Computed values

At the r2SCAN level, C1 N3 Nb3 Zr1 (Pm) (-2.4% (001) biaxial strain) shows a density of states within about 0.2 eV of the Fermi energy of 0.324 states/eV per atom.

According to PBEsol, hexagonal diplatinum silicide (-3% uniaxial strain parallel to [1-100]) has a density of states within about 0.2 eV of the Fermi energy of 0.194 states/eV per atom, a strain energy per atom of 2.510 meV/atom and a σ_uniaxial (tensile > 0) of -1.580 GPa.

At the PBE level, Hg1 Y1 (Pm-3m) shows a density of states within about 0.2 eV of the Fermi energy of 1.052 states/eV per atom, an avg. Fermi velocity v_F of 3.592 10⁵ m/s, a Hill-averaged shear modulus G_H of 27.32 GPa, a Hill Young's modulus E_H of 71.83 GPa, an elastic constant C11 of 88.83 GPa and an elastic constant C12 of 52.57 GPa.

At the LDA level, B1 P2 Sc1 (P-3m1) (+0.75% uniaxial strain parallel to [0001]) shows a density of states within about 0.2 eV of the Fermi energy of 0.477 states/eV per atom.